With DFT-HSE06, we obtain for substitutional Sn on an Ga site with added H near the amorphous Al2O3/amorphous InGa3Zn2O8 interface (depth in a-InGa3Zn2O8 = 6.3 Å, relative to interface 1) (remark: one site in one model; one charge is only metastable; includes a wider rearrangement of the stack; its depth differs with its charge; this method missed its lab check) a transition level above valence band of amorphous InGa3Zn2O8 (+2/+1) of 4.56 eV.